Q: What does HSE06 ΔSCF on r2SCAN+rVV10 geometries give for a surface Hf atom (bonded to 5 O; 0.8 Å below the surface's top heavy atom) of pristine surface of amorphous HfO2 (remark: its lab check passed, but had no case like this; one small patch, and a learned potential made the glass; its calibration, in a metal, may not carry over; less sure for a transition metal in a compound)?
A: The Hf 4f7/2 photoelectron peak position on a vacuum-referenced binding-energy scale calibrated with one experimental line is 21.28 eV.